First-principles data

We ran GGA-PBE on a N substitutional on O (N_O) (6-fold site) in lanthana (La₂O₃) (#164) (-1% (0001) epitaxial strain, dopant fraction 1/18) (remark: doubtful: it includes the strain energy of another functional's geometry) and found that its substitutional energy is 5.1 eV.
We ran r²SCAN on a Sb substitutional on Ge (Sb_Ge) (site 1 of 12) in Ge₆Si (#1) (1-in-24 replacement) (remark: doubtful: it includes the strain energy of another functional's geometry) and found that its substitutional energy is 1.0 eV.
When P substituting for C (next to 2 Hf and 4 Ta) in HfTa3C4 (Pm-3m) (1 in 16) is calculated with PW91 (remark: doubtful: it includes the strain energy of another functional's geometry), the substitutional energy is 1.8 eV.
We ran LDA on a Zr substitutional on Na (Zr_Na) in CuAu-type BiNa (1-in-16 replacement) (remark: doubtful: it includes the strain energy of another functional's geometry) and found that its substitutional energy is 0.4 eV.
We ran SevenNet-0 (machine-learned potential) on a Sc substitutional on Al (Sc_Al) (site 1 of 3) in Al₃GaN₄ (#26) (1-in-12 replacement) and found that its substitutional energy is 0.1 eV.
When Pt substituting for Ni (7-fold site) in CaNi4PbSi2 (P-6m2) (1 in 16) is calculated with GGA-PBE (remark: doubtful: it includes the strain energy of another functional's geometry), the substitutional energy is -0.5 eV.
We ran MACE-MPA-0 (machine-learned potential) on a Ge substitutional on Sb (Ge_Sb) in gallium antimonide (GaSb) (1-in-16 replacement) and found that its substitutional energy is 0.5 eV.
We ran GGA-PBE on a substitutional As dopant (As_C) in a sheet of carbon (C) (1-in-54 replacement) (remark: doubtful) and found that its substitutional energy is 3.9 eV.
We ran PBE+D4 on a P substitutional on S (P_S) (site 2 of 3) in Zn₂Cd₄S₃Se₃ (#156) (1-in-9 replacement) (remark: doubtful: it includes the strain energy of another functional's geometry) and found that its substitutional energy is 2.5 eV.
We ran PET-MAD-S 1.6 (machine-learned potential) on Zr substituting for Ta (next to 4 Cd, 4 Sc and 4 Ta) in Sc3Ta3Cd2 (P-4m2) (1 in 12) and found that its substitutional energy is -0.2 eV.
We ran PBE+D3(BJ) on an As substitutional on S (As_S) (site 2 of 2) in In₂SeS (#6) (1-in-8 replacement) and found that its substitutional energy is 1.8 eV.
When a B substitutional on Si (B_Si) in WSiC₂ (#160) (1-in-7 replacement) is calculated with optB88-vdW (remark: doubtful: it includes the strain energy of another functional's geometry), the substitutional energy is 1.1 eV.